hybrid DFT (HSE06) run on Cs1 F3 In1 in Fm-3m finished: calculated energy band gap = 4.01 eV
r2SCAN+rVV10 run on Cs1 Se5 Ta1 in C222₁, spin polarisation off finished: calculated energy band gap = 1.20 eV
hybrid DFT (HSE06) run on Sn3(PO4)Br3 in R3 finished: calculated energy band gap = 3.92 eV
hybrid DFT (HSE06) run on Ba1 Br4 S1 Tl4 in I4/m finished: calculated energy band gap = 3.05 eV
r2SCAN0 run on yttrium fluoride (YF₃) in P6₃cm finished: calculated energy band gap = 11.51 eV
hybrid DFT (HSE06) run on Ag1 K1 Se1 in P4/nmm finished: calculated energy band gap = 1.42 eV
hybrid DFT (HSE06) run on Li4 Si1 in P-3m1 finished: calculated energy band gap = 0.00 eV
hybrid DFT (HSE06) run on kyawthuite (bismuth antimonate) in C2/c finished: calculated energy band gap = 4.33 eV